Simulation summary

Formula; Space group; Case; Theory; Nearest-neighbour Y–C distance, charge state +2 [Å]; off-center displacement of Y (charge state +2) [Å]; Nearest-neighbour Y–C distance, charge state +1 [Å]; off-center displacement of Y (charge state +1) [Å]; Nearest-neighbour Y–C distance, charge state 0 [Å]; off-center displacement of Y (charge state 0) [Å]
C (carbon); Fd3̄m, No. 227; Y at a substitutional site; HSE06; 1.92; 0.35; 1.89; 0.44; 1.92; 0.32